Computed values

crystal  case  functional  remark  barrier out of a deeper well on the path [meV per 5-atom cell]
single-layer In2S3 with an α-In2Se3-type structure  biaxial strain ε = +1%, uniform polarization switching, fixed cell  DFT-LDA  not checked against measurements; rough  56